First-principles data

At the r2SCAN level, Rh4Si4Y3 (#71) shows a DOS at EF of 0.46 per eV per atom.